First-principles data

We ran SOGGA on VWMoPd in P4/nmm (remark: doubtful: it includes the strain energy of another functional's geometry) and found that its total-energy difference E − E(ordered I4mm) is 40.13 meV/atom.

When Ti₃VMo₄Pd₄ in Amm2 is calculated with SevenNet-l3i5 (machine-learned potential), the total-energy difference E − E(ordered I4mm) is 1.348 meV/atom.

We ran vdW-DF3-opt1 on NbMoCo in Cm (Cm-ordered) (remark: doubtful: it includes the strain energy of another functional's geometry) and found that its total-energy difference E − E(ordered I4mm) is 87.94 meV/atom.

When InGaAlSb₃ in P1 (P1-ordered) is calculated with DFT (r2SCAN) (remark: doubtful: it includes the strain energy of another functional's geometry), the total-energy difference E − E(ordered I4mm) is -0.051 meV/atom.

When Ti₄NbW₃Cu₄ in Amm2 is calculated with hybrid DFT (HSE06) (remark: doubtful: it includes the strain energy of another functional's geometry), the total-energy difference E − E(ordered I4mm) is 2.430 meV/atom.

When K4Ca4AsP3 in P-1 is calculated with DFT (r2SCAN), the total-energy difference E − E(ordered I4mm) is -0.154 meV/atom.

When BaSrMgS₂I₂ in Cmcm is calculated with DFT-PBEsol, the total-energy difference E − E(ordered I4mm) is 1.507 meV/atom.

We ran HSE03 on Hf₂Zr₂Pt₃Au in P1 (remark: doubtful: it includes the strain energy of another functional's geometry) and found that its total-energy difference E − E(ordered I4mm) is -15.34 meV/atom.

We ran AM05 on W₂IrRh₃Al₂ in Cmmm (remark: doubtful: it includes the strain energy of another functional's geometry) and found that its total-energy difference E − E(ordered I4mm) is 0.074 meV/atom.

We ran hybrid DFT (HSE06) on Rb₂I₃BrF₂ in Amm2 (Amm2 ordering, 0% unlike pairs) and found that its total-energy difference E − E(ordered I4mm) is 25.97 meV/atom.

We ran DFT (LDA) on SrCo2GeP in Fmm2 (Fmm2 order) (remark: doubtful: it includes the strain energy of another functional's geometry) and found that its total-energy difference E − E(ordered I4mm) is 0.031 meV/atom.

We ran DFT (LDA) on Pt₂CoPdNi₄Si₄ in Amm2 (remark: doubtful: it includes the strain energy of another functional's geometry) and found that its total-energy difference E − E(ordered I4mm) is -6.334 meV/atom.

We ran PET-MAD-S 1.6 (machine-learned potential) on Hf₄Ag₃PdCu₄ in Amm2 and found that its total-energy difference E − E(ordered I4mm) is -0.404 meV/atom.

We ran SevenNet-0 (machine-learned potential) on BaSrCa₄P₂Bi₂ in P4mm (P4mm ordering, 100% unlike pairs) and found that its total-energy difference E − E(ordered I4mm) is 3.532 meV/atom.

When YScZr6Cu4 in Amm2 is calculated with hybrid DFT (HSE06) (remark: doubtful: it includes the strain energy of another functional's geometry), the total-energy difference E − E(ordered I4mm) is 1.168 meV/atom.

When Nb₃VCr₂Co₂ in Cmmm is calculated with HSE12s (remark: doubtful: it includes the strain energy of another functional's geometry), the total-energy difference E − E(ordered I4mm) is -26.98 meV/atom.

When Li₂CaAsP in Fmm2 (Fmm2-ordered) is calculated with rev-vdW-DF2 (remark: doubtful: it includes the strain energy of another functional's geometry), the total-energy difference E − E(ordered I4mm) is -1.047 meV/atom.

When GdCoPbSi₂ in C2 is calculated with DFT (r2SCAN) (remark: doubtful: it includes the strain energy of another functional's geometry), the total-energy difference E − E(ordered I4mm) is -8.324 meV/atom.

When PdRh₃Ni₄As₂P₂ in Amm2 is calculated with HSE12 (remark: doubtful: it includes the strain energy of another functional's geometry), the total-energy difference E − E(ordered I4mm) is -2.918 meV/atom.

When LaSnO2Br in Cm is calculated with DFT-PBEsol, the total-energy difference E − E(ordered I4mm) is 26.07 meV/atom and the hole effective mass (harmonic mean over directions) is 1.084 m_e.

We ran B3LYP on Cs₄Ca₄AsPSb₂ in Ama2 (remark: doubtful: it includes the strain energy of another functional's geometry) and found that its total-energy difference E − E(ordered I4mm) is -7.833 meV/atom.

We ran vdW-DF-C09 on Sc₄In₃N₇ in I4/mmm (I4/mmm ordering, 38% unlike pairs) (remark: doubtful: it includes the strain energy of another functional's geometry) and found that its total-energy difference E − E(ordered I4mm) is -4.209 meV/atom.

We ran HSEsol on Nb₄Ru₄CN₃ in Pmm2 (remark: doubtful: it includes the strain energy of another functional's geometry) and found that its total-energy difference E − E(ordered I4mm) is -3.487 meV/atom.

We ran hybrid DFT (HSE06) on BaPrAlO4 in Cmcm (remark: doubtful: it includes the strain energy of another functional's geometry) and found that its total-energy difference E − E(ordered I4mm) is 2.230 meV/atom.